First-principles data

Calculations on orthorhombic Al2CrGa2 in Fmmm with SCAN (remark: doubtful: the cell and its end members may not have kept one structure) yield an energy of mixing ΔE_mix (reference states: CrGa4 and CrAl4, both in space group Im-3m) of -2.160 meV per atom.